{"compound": "BaAlGaB2O7", "space_group": "R3", "method": "PBEsol", "V/N [Å3/atom]": 15}